Calculated properties

the (0001) rhombohedral Nb<sub>4</sub>W<sub>3</sub> surface in R-3m, rhombohedral (19.4 Å thick layer) was studied in HISS+SOC (remark: doubtful: it includes the strain energy of another functional's geometry), where its surface energy equals 3.64 J/m2.

Within optB88-vdW, the (100) surface of CaPd4In2 in P42/mnm (7.8 Å film) (remark: doubtful: it includes the strain energy of another functional's geometry) is found to have a surface energy of 1.23 J/m2.

Within MACE-MPA-0 (machine-learned potential), orthorhombic Sr<sub>2</sub>ZrO<sub>4</sub> in Pbam, orthorhombic is found to have a volume of 15.4 Å³/atom.

The point defect Hf<sub>Nb</sub> in palmierite-type Ba<sub>3</sub>Nb<sub>2</sub>O<sub>8</sub> (site fraction 1/4) was studied in r2SCAN meta-GGA, where its net spin moment of the cell equals 1 μB and its largest spin moment on one atom equals 0.250 μB.

Zn substituting for Sn (next to 2 Bi, 6 Sc and 4 Sn) in Sc2Sn3Bi in I41/amd (1 in 12) was studied in PET-OMat-S (machine-learned potential), where its substitution energy equals 0.42 eV.

Within HSE06 hybrid DFT, the (11-20) rhombohedral Cd<sub>2</sub>HgZn<sub>2</sub>Se<sub>5</sub> surface in R3m, rhombohedral (4.2 Å thick layer) is found to have an electron affinity of 3.56 eV.

The (010) surface plane of orthorhombic FeSb<sub>2</sub> (iron diantimonide) in Pnnm, orthorhombic (12.9 Å thick layer) was studied in r2SCAN+rVV10, where its net magnetic moment equals 0.52 μB/atom.

Bi substituting for Te in MgCd3Te4 in P-43m (1 in 16) was studied in r2SCAN meta-GGA, where its substitution energy equals 2.35 eV.